crystal	space group	theory	remark	theoretical band gap [eV]	observed
marcasite-type FeSe2	Pnnm	HSE	doubtful	1.62	band gap = 0.9 eV
γ-zinc dichloride	-	GW (G0W0 from PBE)	-	6.12	-